Crystal  Symmetry  Case  Theory  Remark  Result
MgZnO2  Cm  Fe_Zn center (site 2 of 4), 25% Fe-doped  r2SCAN  -  total spin moment per cell 4.041 Bohr magnetons; largest atomic spin magnetic moment 3.578 Bohr magnetons
Al3InGa2As6  P1  -  PET-OMat-S (machine-learned potential)  -  volume per atom 24.5 Å³/atom
rock-salt ZnO  Fm-3m  (110) surface, 6.0 Å film  rigid-ion Morse (force field)  -  surface energy per unit area 1.92 J m-2
BiSbGa2Te6  Pm  2D sheet, 1-layer  LDA  doubtful  electron affinity 4.82 eV